Computed values

* amorphous Ga-Zn oxide (Ga:Zn = 1:5), O atom (bonded to 4 Zn at 1.93 to 2.08 Å), defect-free, quenched sample 4: LAK on r2SCAN geometries (remark: such values missed their lab check; a learned potential made the glass) oxygen-17 quadrupolar coupling C_Q 3.51 MHz
* amorphous In-Zn oxide (In:Zn = 5:1), O atom (bonded to 4 In; 3.97 Å from the defect) at interstitial H (charge -1; as a hydroxyl; nearest metals Zn at 2.5 Å, In at 2.7 Å, In at 2.9 Å, In at 2.9 Å and In at 3.1 Å): LAK on r2SCAN geometries (remark: such values missed their lab check; a learned potential made the glass; it may ionize in a larger cell; metals trap two of the electrons, and in HSE06 such forms are almost never as stable as charge +1; includes a lasting rearrangement of the glass) oxygen-17 quadrupolar coupling C_Q 2.78 MHz
* amorphous In-Ga-Zn oxide (In:Ga:Zn = 2:1:3), O atom (bonded to 3 In and 1 Zn at 1.98 to 2.36 Å), defect-free, quenched sample 4: LAK on r2SCAN geometries (remark: such values missed their lab check; a learned potential made the glass) oxygen-17 quadrupolar coupling C_Q -1.63 MHz
* am-Ga₂O₃, O atom (bonded to 3 Ga; 3.00 Å from the defect) at an O vacancy (charge +2; the missing O was bonded to 3 Ga; nearest metals Ga at 2.3 Å, Ga at 2.3 Å, Ga at 2.5 Å, Ga at 3.1 Å and Ga at 3.1 Å): LAK on r2SCAN geometries (remark: such values missed their lab check; a learned potential made the glass) oxygen-17 quadrupolar coupling C_Q 4.67 MHz
* amorphous In-Zn oxide (In:Zn = 2:1), O atom (bonded to 4 In; 2.88 Å from the defect) at an O vacancy holding one H (charge -1; as H on metal; the missing O was bonded to 2 In and 2 Zn; nearest metals Zn at 1.8 Å, In at 1.8 Å, Zn at 2.3 Å, In at 2.3 Å and Zn at 3.3 Å): LAK on r2SCAN geometries (remark: such values missed their lab check; a learned potential made the glass; the structure isn't a minimum in HSE06; it may ionize in a larger cell; metals trap two of the electrons, and in HSE06 such forms are almost never as stable as charge +1) oxygen-17 quadrupolar coupling C_Q 2.21 MHz
* amorphous InGaZnO_x (In/Ga/Zn molar ratio 1/1/4), O atom (bonded to 2 In and 2 Zn; 2.58 Å from the defect) at an O vacancy (charge +2; the missing O was bonded to 1 In, 1 Ga and 2 Zn; nearest metals Zn at 2.6 Å, In at 2.6 Å, Ga at 2.7 Å, Zn at 2.8 Å and Ga at 3.2 Å): r²SCAN (remark: such values missed their lab check; a learned potential made the glass) oxygen-17 quadrupolar coupling C_Q -3.03 MHz, electric field gradient asymmetry parameter 0.27
* a-InZnO (In:Zn = 1:2), O atom (bonded to 1 In and 3 Zn; 3.76 Å from the defect) (the lower in coupling of 2 such) at an O vacancy (charge 0; the missing O was bonded to 1 In and 3 Zn; nearest metals Zn at 1.7 Å, In at 2.4 Å, Zn at 2.4 Å, Zn at 2.7 Å and Zn at 3.0 Å): LAK on r2SCAN geometries (remark: such values missed their lab check; a learned potential made the glass) oxygen-17 quadrupolar coupling C_Q 2.39 MHz
* a-GaZnO (Ga:Zn = 2:1), O atom (bonded to 2 Ga and 1 Zn; 3.78 Å from the defect) at interstitial H (charge -1; as H on metal; nearest metals Ga at 1.5 Å, Ga at 3.3 Å, Zn at 3.3 Å, Ga at 3.3 Å and Ga at 3.4 Å): LAK on r2SCAN geometries (remark: such values missed their lab check; a learned potential made the glass; usually not the lowest form at this charge; includes a lasting rearrangement of the glass) oxygen-17 quadrupolar coupling C_Q 4.19 MHz
* amorphous InGaZnO_x (In/Ga/Zn molar ratio 1/3/6), O atom (bonded to 1 Ga and 3 Zn; 2.64 Å from the defect) at an O vacancy holding two H (charge +2; as one H on metal and a hydroxyl; the missing O was bonded to 1 Ga and 3 Zn; nearest metals Ga at 1.6 Å, Zn at 2.1 Å, Zn at 2.1 Å, Zn at 2.6 Å and In at 3.4 Å): LAK on r2SCAN geometries (remark: such values missed their lab check; a learned potential made the glass; the sign means little, as η is near 1) oxygen-17 quadrupolar coupling C_Q 2.68 MHz
* a-InGaO (In:Ga = 2:1), O atom (bonded to 4 In; 2.32 Å from the defect) at an O vacancy (charge +2; the missing O was bonded to 4 In; nearest metals In at 2.2 Å, In at 2.4 Å, In at 2.6 Å, In at 2.7 Å and In at 3.5 Å): r²SCAN (remark: such values missed their lab check; a learned potential made the glass) oxygen-17 quadrupolar coupling C_Q -3.39 MHz, electric field gradient asymmetry parameter 0.46
* am-In₂O₃, O atom (bonded to 3 In at 2.04 to 2.17 Å) (the lower in coupling of 2 such), defect-free, quenched sample 7: r2SCAN with semicore states (remark: such values missed their lab check; a learned potential made the glass) oxygen-17 quadrupolar coupling C_Q 4.87 MHz
* amorphous InGaZnO_x (In/Ga/Zn molar ratio 3/1/1), O atom (bonded to 2 In and 2 Zn; 3.93 Å from the defect) at an O vacancy with one H 2.9 Å away (charge -1; as H on metal; the missing O was bonded to 2 In, 1 Ga and 1 Zn; the metals nearest to the vacant site are In at 1.4 Å, Ga at 1.7 Å, In at 2.5 Å, Zn at 2.5 Å and In at 3.6 Å): r²SCAN (remark: such values missed their lab check; a learned potential made the glass; metals trap two of the electrons, and in HSE06 such forms are almost never as stable as charge +1) oxygen-17 quadrupolar coupling C_Q -2.24 MHz, electric field gradient asymmetry parameter 0.82
* amorphous InGaZnO_x (In/Ga/Zn molar ratio 1/4/1), O atom (bonded to 1 In and 2 Ga at 1.83 to 2.27 Å), defect-free, quenched sample 5: LAK on r2SCAN geometries (remark: such values missed their lab check; a learned potential made the glass) oxygen-17 quadrupolar coupling C_Q 5.02 MHz
* amorphous InGaZnO_x (In/Ga/Zn molar ratio 2/1/1), O atom (bonded to 3 In and 1 Zn at 2.04 to 2.26 Å), defect-free, quenched sample 8: LAK on r2SCAN geometries (remark: such values missed their lab check; a learned potential made the glass) oxygen-17 quadrupolar coupling C_Q -3.31 MHz
* a-InZnO (In:Zn = 1:1), O atom (bonded to 4 In at 2.21 to 2.30 Å), defect-free, quenched sample 5: r2SCAN with semicore states (remark: such values missed their lab check; a learned potential made the glass) oxygen-17 quadrupolar coupling C_Q -1.92 MHz
* a-GaZnO (Ga:Zn = 1:1), O atom (bonded to 2 Ga and 1 Zn; 3.07 Å from the defect) at an O vacancy holding one H (charge +1; as H on metal; the missing O was bonded to 2 Ga and 1 Zn; nearest metals Ga at 1.8 Å, Zn at 2.0 Å, Ga at 3.1 Å, Ga at 3.5 Å and Zn at 3.6 Å): r²SCAN (remark: such values missed their lab check; a learned potential made the glass) oxygen-17 quadrupolar coupling C_Q 4.72 MHz, electric field gradient asymmetry parameter 0.61